First-principles data

Cu₂InBSe₄ in Aem2 by WC (remark: doubtful: it includes the strain energy of another functional's geometry) -> energy relative to the I4̄ ordering 29.00 meV atom⁻¹